First-principles data

Compound & Symmetry & Functional & Remark & Result \\
\hline
Sc₂CuAl & Fm3̄m, No. 225 & r2SCAN & - & enthalpy of formation -0.35 eV atom⁻¹ \\
Cs₄HgP₂ & R3̄m, No. 166 & HSE06 & - & calculated band-gap energy 1.47 eV \\
CaBiH & P4/nmm, No. 129 & r2SCAN & - & theoretical density 5.67 g cm⁻³; atomization energy per atom 2.76 eV atom⁻¹; N(EF) 0.22 per eV per atom \\
BiPtTe & P3m1 & r²SCAN+rVV10, from the Fermi surface & - & average plasma frequency 5.88 eV \\
Ni₃O₄ & Cmmm, No. 65 & r2SCAN & - & highest magnetic moment on any atom 1.58 μ_B; μ0M 0.00 T; FM stabilisation energy against the most favourable competing order -168.8 meV per magnetic atom \\
LiCaBi & Pnma & r²SCAN with spin-orbit coupling & - & ΔE_valley (VBM, r2SCAN) 0.000 meV \\
Na₃Cu₃OTe₂ & P31m, No. 157 & r2SCAN & - & theoretical density 4.80 g cm⁻³; energy above the convex hull of competing phases 177 meV per atom; atomization energy per atom 3.12 eV atom⁻¹ \\
elpasolite Cs₂KLuF₆ & - & r²SCAN+rVV10 & without LO-TO splitting & highest optical phonon frequency at Γ 511 cm-1 \\